Calculated properties

According to vdW-DF2, bis(N,N'-diisopropylacetamidinato)nickel adsorbed on bare Cu(111) (adsorbed without dissociation, 0.67/nm²) has a shortest bond from adsorbate Ni to surface Cu of 2.56 Å.